Computed values

BeTe (F-43m) by HSE06 -> calculated least direct gap 4.49 eV; vs measured: smallest direct gap = 4.2 eV
K₂Sr₂Mg₅Ti₂Sb₆TeO₃₀ (P3) by r2SCAN+rVV10 -> density 4.89 g/cm³, energy above competing phases 28 meV/atom, cohesive energy 5.02 eV/atom
ScHf₄N₄ (I4/m) by r2SCAN -> shear modulus 140 GPa, Young's modulus 347 GPa
PrTaO₄ (P2₁/c) by r2SCAN -> shear modulus 48 GPa, Young's modulus 130 GPa
LiBaCuSiTe₄(211) slab (I4̄) by r2SCAN -> surface energy 0.32 J/m²
CuBe2InTe4 (I-4) by HSE06 -> calculated band gap 1.66 eV
ZnIn₂SnN₄(010) slab (Pmn2₁) by the study of adsorption in HSE06+D4 (starting from r2SCAN+rVV10's structures) -> adsorption energy of S by HSE06+D4 -0.64 eV
Ga₂O₃ (Ia3̄) by HSE06 -> calculated least direct gap 4.44 eV, calculated band gap with spin-orbit coupling 4.32 eV; vs measured: Ga2O3 (β, C2/m): smallest direct gap = 4.9 eV (ARPES), band gap = 4.6 eV
Ba₂Ge₅N₈ (Pmn2₁) by r2SCAN+rVV10 -> shear modulus 70 GPa, Young's modulus 179 GPa
PbTiI6 (P-3m1) by r2SCAN+rVV10 -> formation energy -0.79 eV per atom
CaGe₂S₅(001) slab (Cmce) by r2SCAN -> surface energy 0.14 J/m²
Pt₂GaAl(100) slab (P2₁) by r2SCAN+rVV10 -> surface energy 1.59 J/m²
KMg2ScO4 (P2/m), (001) surface by r2SCAN+rVV10 -> semilocal ionisation energy 1.12 eV, semilocal electron affinity -3.50 eV
Ca₂YNiGa₃ (Imm2) by PBEsol -> bulk modulus 51 GPa
K2VSbS5 (P21/m) by an optimally tuned hybrid with spin-orbit coupling -> calculated band gap 2.99 eV
Mo₄Ni₆AlSi (R3̄m) by r2SCAN -> density 8.97 g/cm³, energy above competing phases 28 meV/atom, cohesive energy 5.18 eV/atom, states at Fermi level 0.70 per eV per atom
Sc₃Te₄ (I4̄3m) by r2SCAN -> magnetic moment 0.00 μB per atom
Ti₃Ge (I4/mmm) by r2SCAN -> density 5.55 g/cm³, energy above competing phases 82 meV/atom, cohesive energy 4.90 eV/atom, states at Fermi level 0.68 per eV per atom
NaScPd6 (P4/mmm) by r2SCAN -> density 9.31 g/cm³, cohesive energy 4.17 eV/atom, states at Fermi level 0.833 per eV per atom
Mg₁₆Hf₁₅RuN₃₂ (P4̄m2) by r2SCANh (remark: the magnetic order is undecided) -> largest atomic moment 1.14 μB, magnetisation 0.03 T
MnFe₄Te₄ (Pmm2) by r2SCAN -> magnetic moment 0.00 μB per atom
Y2Si2O7 (C2/c) by r2SCAN+rVV10 -> density 4.34 g/cm³, energy above competing phases 74 meV/atom, cohesive energy 6.96 eV/atom; vs measured: Y2Si2O7 (phase not stated): density = 4.06 g/cm³
Nb4CN4 (I4/m) by r2SCAN -> magnetic moment 0.00 μB per atom
Sc₃TiO₆ (Ia3̄) by r2SCAN+U -> shear modulus 80 GPa, Young's modulus 209 GPa
Ti5C4N (I4/m), (310) surface by r2SCAN -> work function 3.99 eV
La₈LuSc₇SbAsSe₁₂S₈Br₂(102̄) slab (P1) by r2SCAN (remark: may be polar) -> surface energy 0.70 J/m²
NaSr₄SnSe₂S₂ (P2/c) by r2SCAN -> bulk modulus 41 GPa
CaHg3Cd3O6(OH)Cl (C2/m), (001) surface, against: GaN by band alignment (HSE06, as a correction to r2SCAN+rVV10) -> barrier for electrons from GaN by HSE06 -4.23 eV, barrier for holes from GaN by HSE06 2.69 eV, limiting barrier from GaN by HSE06 -4.23 eV
ScRh₃Ga₂ (P3̄m1), neutral gallium vacancy defect by r2SCAN -> change of the net moment by a vacancy 0.00 μB
Y₆Mg₃O₂N₂Se₆F₂(2̄11) slab (P1̄) by r2SCAN+rVV10 -> surface energy 0.78 J/m²
SbSeS5 (P1) by HSE06 -> calculated least direct gap 2.41 eV, calculated band gap with spin-orbit coupling 2.35 eV
Ru₂NbSn (I4/mmm) by r2SCAN -> formation energy -0.31 eV per atom